Calculated properties

compound, system, method, remark, change in hafnium 4f7/2 binding energy from Hf bound to 4 N in tetrakis(dimethylamino)hafnium gas [eV], initial-state part of the Hf 4f7/2 shift (relative to Hf bonded to 4 N in gaseous Hf(NMe2)4) [eV], final-state (screening) part of the Hf 4f7/2 shift (relative to Hf bonded to 4 N in gaseous Hf(NMe2)4) [eV]
"Ge(100)-(2×1), with one OH and one H on each dimer, and every OH on the same side of the row", "Hf atom (in C6H18HfN3; bonded to 3 N, and to O of the surface) of the adsorbed product of the step O-H* + Hf(NMe2)4 → O-Hf(NMe2)3* + HNMe2, coverage 0.78 per nm²", r2SCAN ΔSCF on r2SCAN+rVV10 geometries, not checked against measurements; the product may have lower forms; less sure for a transition metal in a compound, -0.29, 0.78, -1.07